Computed values

With DFT (r2SCAN), we obtain for Pt5Ca (space group P6/mmm) a shear modulus of 78 GPa and a Young's modulus of 206 GPa. Calculations on Cu2Co2Hf3Sb4 (space group P-4m2) with DFT (r2SCAN) yield a shear modulus of 67 GPa and a Young's modulus of 169 GPa. Calculations on RhBaGeH (space group P4/nmm) with DFT (r2SCAN) yield a shear modulus of 31 GPa and a Young's modulus of 79 GPa. With DFT (r2SCAN), we obtain for Sc3BN (space group Cmcm) a shear modulus of 86 GPa and a Young's modulus of 210 GPa. With DFT (r2SCAN), we obtain for ordered Ba0.5Ca0.5Ir2 (space group F-43m) a shear modulus of 45 GPa and a Young's modulus of 122 GPa. With DFT (r2SCAN), we obtain for Al2MgSiAs4 (space group Pmc2_1) a shear modulus of 38 GPa and a Young's modulus of 97 GPa. Calculations on Li2BeSi5 (space group P212121) with DFT (r2SCAN) yield a shear modulus of 43 GPa and a Young's modulus of 108 GPa. With r2SCAN+rVV10, we obtain for ordered Sn0.125Ge0.875Te (space group R3m) a shear modulus of 27 GPa and a Young's modulus of 64 GPa. With DFT (r2SCAN), we obtain for BeSi2B2 (space group I-42d) a shear modulus of 165 GPa and a Young's modulus of 366 GPa. Calculations on Ga2Rh3Ca (space group P6/mmm) with DFT (r2SCAN) yield a shear modulus of 66 GPa and a Young's modulus of 172 GPa. Calculations on LiSb3O8 (space group P2_1/c) with DFT (r2SCAN) yield a shear modulus of 83 GPa and a Young's modulus of 208 GPa. Calculations on SnMgRb2Te4 (space group I-42m) with r2SCAN+rVV10 yield a shear modulus of 13 GPa and a Young's modulus of 31 GPa. With r2SCAN+rVV10, we obtain for HfCl2 (space group P6_3/mmc) a shear modulus of 26 GPa and a Young's modulus of 65 GPa. With r2SCAN+rVV10, we obtain for rock-salt ZrN (space group Fm-3m) a shear modulus of 161 GPa and a Young's modulus of 403 GPa. Measurements on it find a shear modulus of 159 GPa (NaCl type) and a Young's modulus of 510 GPa (fcc). With DFT (r2SCAN), we obtain for NbScB4 (space group P6/mmm) a shear modulus of 243 GPa and a Young's modulus of 547 GPa. Calculations on Ni5Te4 (space group I4/m) with DFT (r2SCAN) yield a shear modulus of 24 GPa and a Young's modulus of 66 GPa.